Computed values

V_S–H pair near the amorphous SiO2/1L MoS2 heterointerface, defect depth 1.5 Å from interface 1, host monolayer MoS2; TASK (remark: one site in one model; the same calculation in HSE06 missed its lab check); transition level above valence band of monolayer MoS2 (+1/0): 0.53 eV; transition level above valence band of monolayer MoS2 (0/-1): 1.35 eV
interstitial O near the interface of amorphous HfO2 on monolayer MoS2, 5.5 Å into the amorphous HfO2 from interface 1, bonded to 1 Hf + 1 O at charge +1, bonded to 3 Hf at charge -2; HISS (remark: one site in one model; includes a wider rearrangement of the stack; the defect moves or rebonds away from this site; its depth differs with its charge; the same calculation in HSE06 missed its lab check); transition level above valence band of monolayer MoS2 (0/-2): 1.24 eV
N vacancy with added F near the interface of h-BN on monolayer MoS2, 1.8 Å into the h-BN from interface 1; r2SCAN+rVV10 (remark: one site in one model; a metastable level in HSE06; includes a wider rearrangement of the stack; the same calculation in HSE06 missed its lab check); transition level above valence band of monolayer MoS2 (+2/+1): 1.45 eV
O(Al)2 dangling-bond defect near the a-Al2O3/ML-MoS2 interface, 1.3 Å from interface 1 on the amorphous Al2O3 side; r2SCAN+rVV10 (remark: one site in one model; a metastable level in HSE06; the defect moves or rebonds away from this site; includes a wider rearrangement of the stack; its depth differs with its charge; the same calculation in HSE06 missed its lab check); transition level above valence band of monolayer MoS2 (+1/0): 0.53 eV